Calculated properties

Crystal & Symmetry & Case & Method & Result \\
\hline
3R-NbS₂ & - & freestanding sheet, 4-layer & LDA & density of states within about 0.2 eV of the Fermi energy 0.853 states/eV per atom \\
α-HgI₂ & P4₂/nmc & freestanding sheet, 1-layer & PBE+D3(BJ) & IP 6.11 eV \\
CsCl-type TaMo & - & Nb on the Ta site (NbTa), site fraction 1/16 & PET-MAD-S 1.6 (machine-learned potential) & substitution energy 0.23 eV \\
PtNiSi₂ & Pmn2₁ & (100) facet, 5.2 Å thick layer & rVV10 & density of states within about 0.2 eV of the Fermi energy 0.448 states/eV per atom \\
WNb₂ & P3̄m1 & Ta on the W site (TaW), +1% biaxial strain in the (0001) plane (cubic {111}), 1 in 9 substituted & r²SCAN+rVV10 & density of states within about 0.4 eV of the Fermi energy 0.898 states/eV per atom \\
HfZrO₄ & I4₁/a & - & r²SCAN+SOC & theoretical E_g 4.87 eV \\
Pb₃S₂Se & P3̄m1 & (112̄0) facet, 8.4 Å thick layer & PBEsol & conduction band minimum below the vacuum level 3.47 eV \\
AsSbSe₂Te & R3m & - & HSE06@PBE & theoretical lowest direct band-gap energy E_dir 0.539 eV \\